Calculated properties

1. Pd4GeSi3 (space group P21): r2SCAN meta-GGA mean distance between the palladium site and the 10 closest atoms 2.695 Å
2. PdPtCo₂Si₄ (space group Pm): DFT (PBEsol) mean distance between the palladium site and the 10 closest atoms 2.617 Å